| crystal | system | method | remark | result |
|---|---|---|---|---|
| HN(CH₃)₂/Mo(111) | - | RPBE//rev-vdW-DF2 | the same calculation in rev-vdW-DF2 missed its lab check | adsorption energy E_ads (negative = bound) -0.62 eV; ΔEf (vs. CH₄(g), NH₃(g), H₂(g)) 1.58 eV |
| I2 adsorbed at the (011) face of IrSi with Si termination (axis convention b < a < c) | - | RPBE//rev-vdW-DF2 | the same calculation in rev-vdW-DF2 missed its lab check; some starts fell apart, so it may be short-lived | adsorption energy E_ads (negative = bound) -0.56 eV; E_f (vs. HI(g), H₂(g)) -0.49 eV |
| AlCl₃ on OH/H-terminated Si(100)-(2×1), one of each per dimer, with the OH groups all on one side of the dimer row | molecular adsorbate, areal density 0.85 nm⁻² | ωB97M-V//r²SCAN+rVV10 | not checked against measurements; counts from the monomer, though the vapour can be largely dimers | adsorption energy (negative if bound) -2.06 eV |
| In(NMe2)3 adsorbed on bare Cu(111) | molecular adsorbate, areal density 0.67 nm⁻² | vdW-DF2 | the same calculation in r2SCAN+rVV10 missed its lab check; counts from the monomer, though the vapour can be largely dimers | adsorption energy (negative if bound) -1.88 eV |